Calculated properties

CoO6Y3 (Cmc2_1) was studied in r2SCAN+rVV10 (remark: or more), where its effective electron mass m_n* in the direction of largest mass equals 50 m_0 and its highest hole effective mass in any crystal direction equals 50 m_0.
Within r2SCAN+rVV10, a (110)-oriented Sc5Te4 surface (I4/m) is found to have a vacuum work function of 3.3 eV.
Within r2SCAN, the (011) surface of La3BiO6 (Ibca) is found to have an E_surf of 0.7 J m-2.
Within r2SCAN, Fe3Rh4Si (R-3m) is found to have a largest atom-resolved magnetic moment of 3.32 μB, a magnetic polarization J of 1.37 T, an abs((N_↑ − N_↓)/(N_↑ + N_↓)) at E_F of 64 % and a magnetic energy difference ΔE = E_other − E_FM (lowest-energy other order) of 20 meV per magnetic atom.
a (110)-oriented Al3Ho2 surface (Fdd2) was studied in r2SCAN, where its E_surf equals 1.3 J m-2.
Bi2FInO4 (P4/mmm) was studied in HSE06, where its theoretical bandgap energy equals 2.5 eV.
Ag3Mg5 (I4/mcm) was studied in r2SCAN, where its compression modulus equals 60 GPa.
Within r2SCAN, PdScSi (Pnma) is found to have a cell volume per atom of 17 A^3/atom.